We ran PBEsol on rescaled r²SCAN geometries (VASP) on aluminum substituting for silicon at a (0001) quadruple Shockley-type stacking fault, (4,4) in Zhdanov notation, in carborundum in No. 186 (4H polytype, Zhdanov numbers counted towards the Si face, charge -1, relative to its hexagonal site in the bulk on the polar fault's lower-energy side) (remark: not checked against measurements; uncertain by about 0.01 eV from the potential step across the fault) and found that its segregation energy E_seg (negative if favourable) in locally hexagonal stacking, 0.9 Å from the fault centre on the anion-face side is 0.131 eV and its E_seg (cubic stacking, 1.6 Å from the fault midplane toward the cation face) is 0.151 eV.

We ran optB88-vdW//rev-vdW-DF2 on CH2C(C)C(CHC)CHCHCC adsorbed on Ru(10-11) (remark: the same calculation in rev-vdW-DF2 missed its lab check) and found that its ΔEf [CH₄(g)/H₂(g) reference] is 9.36 eV.

When wurtzite GaN with 25% Y on the cation sublattice (stress-free, one quasi-random Ga36Y12N48 cell) is calculated with HSE06 (remark: not checked against measurements), the ε11^S (static, ⊥ c) is 10.71 and the static dielectric constant along c at fixed strain is 13.42.

When polar orthorhombic (Pca21) ZrO₂ with Sr on 3.12% of the cation sites and Mo on 3.12% of the cation sites (stress-free, one quasi-random Zr30SrMoO64 cell) is calculated with HSE06 (remark: not checked against measurements), the ε∞ (mean) is 4.68.

When the gas-phase dissociative electron attachment e⁻ + Ru(CO)3(N2) → Ru(CO)3⁻ + N2 is calculated with ωB97M-V//ωB97X-D3(BJ) (remark: not checked against measurements), the thermochemical threshold at 0 K is -0.78 eV.

When wurtzite AlN with Ca on 4.17% of the cation sites and Zr on 4.17% of the cation sites (stress-free, one quasi-random Al44Ca2Zr2N48 cell, single domain) is calculated with PBEsol (remark: not checked against measurements), the elastic constant C11 is 339 GPa, the elastic constant C12 is 137 GPa, the elastic constant C13 is 114 GPa, the elastic constant C33 is 300 GPa and the elastic constant C44 is 101 GPa.

When dissociation of adsorbed SiI₃N(CH₃)₂ into SiI₂N(CH₃)₂* and I* on Si-terminated NbSi₂(10-12) is calculated with RPBE//rev-vdW-DF2 (remark: further bonds break past the saddle), the transition-state energy relative to the gas-phase reactant is 0.66 eV.

We ran RPBE + transition-state theory with a kT/h prefactor on a Si dangling bond with three Si back-bonds near the SiO₂/Si₀.₇₅Ge₀.₂₅(001) interface, the Si₀.₇₅Ge₀.₂₅ strained to Si (0.8 Å into the Si0.75Ge0.25 from interface 2, total charge 0, reaction: Si-H → H in one of that atom's back bonds) (remark: one path at one site in one model; the same calculation in HSE06 missed its lab check) and found that its common logarithm of the forward rate coefficient in s⁻¹, with zero-point correction, at 125 °C is -7.0, its common logarithm of the forward rate coefficient in s⁻¹, with zero-point correction, at 400 °C is 1.4, its log10 k_−1 (k_−1 in s⁻¹, reverse step, ZPE-corrected) at 125 °C is 10.4 and its log10 k_−1 (k_−1 in s⁻¹, reverse step, ZPE-corrected) at 400 °C is 11.7.

When hydrogen trapped by the titanium vacancy in titanium disilicide in No. 70 is calculated with r²SCAN+rVV10 on rescaled r²SCAN geometries (remark: not checked against measurements), the log10 of the vacancy-to-host-atom ratio at which half of the hydrogen is trapped at 100 °C is -4.4, the log10 of the vacancy-to-host-atom ratio at which half of the hydrogen is trapped at 400 °C is -2.7 and the log10 of the vacancy-to-host-atom ratio at which half of the hydrogen is trapped at 800 °C is -1.9.

When an O atom (bonded to 1 In and 2 Ga; 2.83 Å from the defect) at an O vacancy (charge 0; the missing O was bonded to 3 In and 1 Ga; nearest metals In at 2.0 Å, Ga at 2.0 Å, In at 2.2 Å, In at 2.5 Å and Zn at 3.5 Å) in low-density a-InGaZnO₄ model with ρ = 4.75 g·cm⁻³ is calculated with HSE06 on r²SCAN geometries (remark: such values missed their lab check; a learned potential made the glass), the ¹⁷O quadrupolar coupling constant C_Q is 4.56 MHz.

When the reaction ring-C6* → chain-C6* on Ru/Si-terminated CsCl-type RuSi(110) (chain-C6: a chain of bare carbon atoms, ring-C6: a ring of bare carbon atoms) is calculated with RPBE//rev-vdW-DF2 (remark: the surface itself rearranges), the activation barrier relative to the adsorbed reactant is 1.50 eV.

We ran HSE06 on r²SCAN+rVV10 geometries on monoclinic (P21/c) ZrO2 with Ga on 3.12% of the cation sites, Sc on 3.12% of the cation sites and compensating vacancies on 1.56% of the O sites (stress-free, one quasi-random Zr30GaScO63 cell) (remark: not checked against measurements) and found that its total energy difference with respect to the polar Pca2_1 polymorph is -58.5 meV per formula unit.

We ran rev-vdW-DF2 on a subsurface O interstitial in CoSi(100) (Co/Si termination) (1.3 O atoms/nm², most stable site up to 2.15 Å deep) (remark: this method missed its lab check on pure metals) and found that its E − E(O on surface) is 2.68 eV.

We ran DD-PBE0 on HSE06 geometries on Ta in an interstitial position in monoclinic hafnium(IV) oxide (charge -2, spin 1/2, about C1 symmetry, nucleus: Ta with 5 O at 2.12 to 2.22 Å and 3 Hf at 2.56 to 2.84 Å, part of the defect and with the most spin) (remark: transition-metal guests' couplings missed their lab check; this charge is never the stable one; much of the isotropic part may be the PAW potential's error; the PAW potential made test molecules' isotropic parts too large; the orbital term is left out, and may be large; the isotropic part lacks core polarization) and found that its isotropic hyperfine coupling constant of ¹⁸¹Ta is 107 MHz.

We ran PBEsol on r²SCAN geometries on vacancy-mediated migration of Al in zirconium in No. 194 (on Zr's site, paired with a vacancy of Zr) (remark: not checked against measurements) and found that its activation energy for migration within the (001) plane is 1.07 eV, its upper-bound activation energy for migration in three dimensions is 1.13 eV, its highest transition-state energy among the impurity hops, referenced to the ground-state impurity–vacancy complex is 1.07 eV and its impurity–vacancy binding energy (positive if attractive) is -0.01 eV.

When the gas-phase reaction Ge(nBu)Cl3 → GeHCl3 + C4H8 (C4H8: 1-butene) is calculated with transition-state theory on ωB97M(2)//PBE0-D3(BJ) (remark: not checked against measurements), the log10 k_uni (s⁻¹) in the high-pressure limit at 200 °C is -23.9, the log10 k_uni (s⁻¹) in the high-pressure limit at 300 °C is -17.4 and the log10 k_uni (s⁻¹) in the high-pressure limit at 400 °C is -12.8.

We ran transition-state theory with Eckart tunneling on ωB97M-V//ωB97X-D3(BJ) on the gas-phase protolysis TiF4 + HCOOH → Ti(HCOO)F3 + HF (remark: this method missed its lab check on rates) and found that its log10 of the per-collision reaction probability at 100 °C in the high-pressure limit is -8.6, its log10 of the per-collision reaction probability at 200 °C in the high-pressure limit is -7.7, its log10 of the per-collision reaction probability at 300 °C in the high-pressure limit is -7.1 and its log10 of the per-collision reaction probability at 400 °C in the high-pressure limit is -6.7.

When the second saddle point on the path by which F⁻ cleaves the In–N bond of the InN model compound In(OH)₂(H₂O)-NHIn(OH)₂(H₂O) in water (3 further explicit waters, etchant at 1 mol/L, a path on which the metal first binds the new group; at this point: In-N breaks) is calculated with ωB97M-V/SMD//B3LYP-D4, the Wiberg bond index of the In–N bond to the leaving group is 0.09, the partial charge on the central In from IAO population analysis is 1.58 e and the IAO atomic charge on the departing N atom is -1.03 e.

We ran rev-vdW-DF2 on monolayer MoS₂ supported by a polar CuInP₂Se₆ monolayer (2×2 on 1×1 cells, the polar layer strained to fit, the polar layer's dipole towards MoS2, which lies on its side with the Cu) (remark: not checked against measurements) and found that its calculated E_gap is 1.06 eV.

We ran r²SCAN+rVV10 on AlEt3 adsorbed on Ge(100)-(2×1), with one Cl on each dimer atom (coverage 0.78 per nm², reacted: split into AlC4H10Cl (with Cl from the surface, on Cl) and C2H5 (on Ge), 1 Al-C bond opened) (remark: not checked against measurements; counts from the monomer, though the vapour can be largely dimers; other products may be lower) and found that its adsorption energy of the reacted state relative to the gas-phase molecule (negative if exothermic) is -2.02 eV.

When complex of one oxygen vacancy and 2 hydrogen atoms near the a-Al₂O₃/a-SiO₂ interface (1.2 Å into the amorphous Al2O3 from interface 1) is calculated with r2SCAN (remark: one site in one model; a metastable level in HSE06; the defect moves or rebonds away from this site; a nearby site is lower; a lower state of another sort isn't counted; the same calculation in HSE06 missed its lab check), the +1/0 trap level above the valence band edge of amorphous Al₂O₃ is 0.82 eV.

When LiZnGe in No. 187 (r2SCAN structure) is calculated with PBEsol + Boltzmann transport with a constant mean free path (remark: not checked against measurements), the transverse orbital magnetoresistance ratio averaged over three axes for field times mean free path of 100 T nm is 1.5 %, the transverse orbital magnetoresistance ratio averaged over three axes for field times mean free path of 1000 T nm is 42 %, the longitudinal orbital magnetoresistance Δρ/ρ at Bℓ = 100 T nm, averaged over three axes is 0.29 % and the longitudinal orbital magnetoresistance Δρ/ρ at Bℓ = 1000 T nm, averaged over three axes is 7.5 %.

When yttrium and silicon co-doped monoclinic HfO₂ (P21/c) on 12.5% and 6.25% of cation sites respectively, with 3.12% of O sites vacant for charge compensation (stress-free, one quasi-random Hf26Y4Si2O62 cell) is calculated with r²SCAN+rVV10, the Q_Bader(Y), mean is 2.25 e, the Q_Bader(Hf), mean is 2.71 e, the Q_Bader(Si), mean is 3.30 e and the Q_Bader(O), mean is -1.39 e.

We ran HSE06 on r²SCAN+rVV10 geometries on multilayer MoS₂ (N = 4) with an AbA–CaC–AcA–CbC stacking arrangement (sites lettered from the bottom, anions in capitals) (remark: not checked against measurements) and found that its V_2 − V_1 (mean electrostatic potential at each layer's atoms, layers numbered from the bottom) is 56.2 mV, its V_3 − V_2 (mean electrostatic potential at each layer's atoms, layers numbered from the bottom) is 0.0 mV and its V_4 − V_3 (mean electrostatic potential at each layer's atoms, layers numbered from the bottom) is -56.2 mV.

We ran r2SCAN on an O atom (bonded to 4 In; 3.26 Å from the defect) (the higher in shift of 2 such) at interstitial H (charge -1; as H on metal; nearest metals In at 1.8 Å, In at 1.9 Å, Ga at 2.8 Å, Ga at 3.0 Å and Ga at 3.7 Å) in amorphous In-Ga mixed oxide with a molar In-to-Ga ratio of 3:1 (remark: not checked against measurements; a learned potential made the glass; usually not the lowest form at this charge; without the cell's charged background, about 0.2 eV higher per unit of positive charge; with the core hole its sign may differ) and found that its initial-state oxygen 1s core-electron binding energy minus its mean value in the film without defects is 0.33 eV and its initial-state O 1s core-level binding energy shift relative to the same atom in the defect-free structure is -0.12 eV.

When a Ga atom (neighbours O at 1.85, 1.87, 1.88, 2.01 and 2.09 Å; nearest metal In at 3.21 Å) in amorphous oxide with a metal composition of In:Ga:Zn = 10:1:1 (defect-free, quenched sample 4) is calculated with LAK ΔSCF on r²SCAN geometries (remark: not checked against measurements; a learned potential made the glass), the gallium 2p core-level binding energy minus its mean value in the film without defects is 0.06 eV.

We ran ωB97X-D3(BJ) on the product complex of the gas-phase reaction Si(CH3)3(OCH3) + Si(OH)2(OSiH3)2 → Si(CH3)3(OSi(OH)(OSiH3)2) + CH3OH (singlet; second reactant: a molecular model of a geminal silanol; surface modeled: silica) and found that its r_Si–O (bond cleaved in the reaction) is 4.22 angstrom, its Mayer bond order for the silicon–oxygen bond that undergoes cleavage in the reaction is 0.00, its r_H–O (bond cleaved in the reaction) is 2.05 angstrom, its Mayer bond order for the hydrogen–oxygen bond that undergoes cleavage in the reaction is 0.03, its Si–O distance (bond formed in the reaction) is 1.67 angstrom and its silicon-oxygen bond order from Mayer analysis for the bond that the reaction forms is 1.00.

We ran LDA on hexagonal wurtzite AlN with a cation-site Ti fraction of 2.08% and an anion-site C fraction of 2.08% (stress-free, one quasi-random Al47TiCN47 cell) and found that its ε11^S (static, ⊥ c) is 8.24 and its static dielectric constant along c at fixed strain is 10.01.

When the reaction Al* + NH3(g) → Al(NH3)* at a top Al atom (originally bonded to 2 O and 2 F) on amorphous Al2O3 with 7.2 F per nm² (1.11 nm² cell) is calculated with RPBE//r²SCAN+rVV10 (remark: not checked against measurements; a state may be metastable; one patch of a glass that a learned potential made; the surface is metastable, as it has a lower form), the ΔE of ligand uptake is -0.89 eV.

When the reaction MoOF4 → MoOF3* + F* at a full inhibitor layer of acetic acid (bound by AcOH → C2H3O2* + ½ H2; 7.4 per nm²) on bare W(110) (1.48 nm² cell, gas at 10 Pa) is calculated with transition-state theory on rev-vdW-DF2//r²SCAN+rVV10 (remark: not checked against measurements; an unconfirmed saddle; each molecule is taken to wait as the bound ion; its electronic state is in doubt; the adsorbed precursor is ionized, so this holds only at about one per cell; the inhibitors move aside, over an unknown barrier; the product can fall back, so it assumes a further step that takes 1 s; the top may be a constrained point on the way into the layer; with estimated vibrations), the log10 of the net rate per site in s⁻¹ at 250 °C, ignoring competing reactions is -13.7, the log10 of the net rate per site in s⁻¹ at 400 °C, ignoring competing reactions is -11.5 and the log10 of the net rate per site in s⁻¹ at 550 °C, ignoring competing reactions is -11.8.

When ZnCl₂ + SiH₂Cl₂ → Zn(SiHCl₂)Cl + HCl (silylation, gas phase) is calculated with transition-state theory with Eckart tunneling on ωB97M-V//ωB97X-D3(BJ) (remark: not checked against measurements), the log10 of the high-pressure-limit rate constant (cm³ molecule⁻¹ s⁻¹) at 100 °C is -37.5, the log10 of the high-pressure-limit rate constant (cm³ molecule⁻¹ s⁻¹) at 200 °C is -32.4, the log10 of the high-pressure-limit rate constant (cm³ molecule⁻¹ s⁻¹) at 300 °C is -29.0 and the log10 of the high-pressure-limit rate constant (cm³ molecule⁻¹ s⁻¹) at 400 °C is -26.5.

We ran PBE0-D3(BJ)/SMD//B3LYP-D4 on OH⁻-mediated Sn–O bond scission in the SnO₂ model cluster Sn(OH)₃-OSn(OH)₃ in water (no further explicit waters, etchant at 1 mol/L, hydrolysis) (remark: this method missed its lab check; the change with temperature is unreliable; the metal has fewer neighbors than in many solids, so may react far more easily than its film; the metal may hold too few waters; with so few waters the separated reactants lie too high, so the etchant seems too reactive; ωB97M-V's barriers on metals are below measured ones; forms with a further bridge, which can be much lower, were left out) and found that its common logarithm of the transition-state theory (TST) rate per bond per second in 1 molar etchant at 80 °C is -0.8.